DFT results

At the DFT-PBE level, the (100) surface of VO2(R) (11.3 Å thick) shows an electron work function of 5.7 eV. Experimentally, VO2 (P21/c) has a work function of 4.81 eV.
According to HSEsol, TiFeI6 (titanium iron iodide) [R3, #146] (remark: doubtful) has a calculated E_gap of 1.2 eV.
At the SevenNet-l3i5 (machine-learned potential) level, a neutral P-on-In antisite in zinc-blende InP [F-43m] (32-atom cell, P-rich) shows an E_f of 1.1 eV.
According to HSE06@PBE, the (11-20) surface of 2H-AlP (9.7 Å thick) has a calculated E_g (direct) of 2.776 eV. Experiment gives bulk AlP (cubic, F-43m) a smallest direct gap of 3.6 eV (4.2 K, at Γ point).
According to WC, a (001) film of MgZnO2 (about 11 Å thick) has a VBM depth below vacuum of 4.5 eV.
At the DFT-PBE level, the (100) surface of YTaO4 [P21] (5.2 Å film) shows a CBM depth below vacuum of 3.7 eV.
According to DFT-PBEsol, the (110) surface of PtNiSi2 (platinum nickel silicide) [P4mm, #99] (9.2 Å thick) has a specific surface energy of 0.9 J/m2.
According to DFT-PBE, the neutral N self-interstitial in Mg4HfN4 (magnesium hafnium nitride) [P-43m, #215] (36 atoms per supercell) has a total spin magnetic moment of the cell of 1 Bohr magnetons and a largest local magnetic moment (spin contribution) of 0.532 Bohr magnetons.
At the r2SCAN+D4 level, a neutral Ga vacancy (site 3 of 3) in Ga7P4As3 [R3] (42-atom cell, from the pure elements) (remark: doubtful) shows an E_f of 4.7 eV.
According to rev-vdW-DF2, a neutral missing Pb atom in PbZnS2 (lead zinc sulfide) [P63mc, #186] (32-atom simulation cell, with respect to the elemental phases) has an E_f of 2.7 eV.
At the PET-OMAD-S (machine-learned potential) level, Zr2HfGeO8 [I-4] shows a mean atomic volume of 11 Å3/atom.
At the DFT (r2SCAN) level, the Co-Pt-Ni compound CoPtNi [P3m1, #156] shows an electronic density of states near the Fermi level (within about 0.4 eV) of 1.014 states/eV per atom, a spin polarisation of the electronic states near the Fermi level of -67.42 % and a largest local magnetic moment (spin contribution) of 2.105 Bohr magnetons.